Mg5ZnO6 (C2/m), Cl incorporated on the O sublattice (next to 5 Mg and 1 Zn), substitution level 1/12 / SevenNet-l3i5 (machine-learned potential) / substitution energy 5.16 eV
LiPd2Sn (Fm-3m), Au incorporated on the Li sublattice, substitution level 1/8 / r²SCAN+SOC / substitution energy 1.04 eV
SrNbO3 (C2/m), F incorporated on the O sublattice (4-fold site), substitution level 1/18 / PBEsol (remark: doubtful: it includes the strain energy of another functional's geometry) / substitution energy 1.01 eV
ZrSSe (P-6m2), Cl incorporated on the Se sublattice, substitution level 1/8 / SevenNet-0 (machine-learned potential) (remark: doubtful: it includes the strain energy of another functional's geometry) / substitution energy -0.86 eV
Bi2O2BrCl (Imma), Pb incorporated on the Bi sublattice (site 2 of 2), substitution level 1/8 / PBE+D3(BJ) / substitution energy 1.38 eV
InAlSb2 (R3m), Ge incorporated on the Sb sublattice (next to 3 Al and 1 In), substitution level 1/14 / PET-OMAD-S (machine-learned potential) / substitution energy 0.68 eV
A15 Nb3Pt (Pm-3n), Zr substituting for Nb, 1 in 24 / PET-OMat-S (machine-learned potential) / substitution energy -0.11 eV
Sc3In2N5 (C2/m), Zr incorporated on the Sc sublattice (site 1 of 2), substitution level 1/9 / PET-MAD-S 1.6 (machine-learned potential) / substitution energy 0.17 eV